At the PBE0-D3(BJ) level, the gas-phase reaction TiCl3Br → TiCl3 + Br shows a Ti-Br distance to the leaving ligand in the reactant of 2.311 Å, a total Wiberg-Mayer bond order to the leaving ligand of 1.12, a relaxed force constant of the bond that breaks of 226 N/m, a Bader charge on the leaving ligand in the reactant of -0.47 e and an electronic dissociation energy to unrelaxed fragments of 350 kJ/mol.

At the PBE0-D3(BJ) level, the gas-phase reaction TiBr3 → TiBr2 + Br shows a Ti-Br distance to the leaving ligand in the reactant of 2.337 Å, a total Wiberg-Mayer bond order to the leaving ligand of 1.02, a relaxed force constant of the bond that breaks of 209 N/m, a Bader charge on the leaving ligand in the reactant of -0.57 e and an electronic dissociation energy to unrelaxed fragments of 396 kJ/mol.

According to PBE0-D3(BJ), the gas-phase reaction TiBr(NMe2)3 → Ti(NMe2)3 + Br has a Ti-Br distance to the leaving ligand in the reactant of 2.431 Å, a total Wiberg-Mayer bond order to the leaving ligand of 0.74, a relaxed force constant of the bond that breaks of 154 N/m, a Bader charge on the leaving ligand in the reactant of -0.68 e and an electronic dissociation energy to unrelaxed fragments of 462 kJ/mol.